Calculated properties

[PBEsol against the same mixture relaxed again] CaNbN₂ in R3̄m, #166, compare: mixture: energy above the competing phase assemblage at the GGA-PBEsol level = -36 meV/atom
[PBEsol against the same mixture relaxed again] Cs8Pt in I4/m, compare: mixture: energy above the competing phase assemblage at the GGA-PBEsol level = 89 meV/atom